Calculated properties

## Sn diffusion along the coincidence interface of Cu(111) with bcc Ta(110), matched at 14:10 surface cells, rotated by 10.2°, Ta strained by 3.1% and -2.7%
RPBE results
remark: the same calculation in r2SCAN missed its lab check; an idealized interface; may depend on the cell's width
migration energy of the substitutional tin–copper vacancy complex along [-101]: 1.08 eV
migration energy of the substitutional tin–copper vacancy complex along [1-21]: 1.08 eV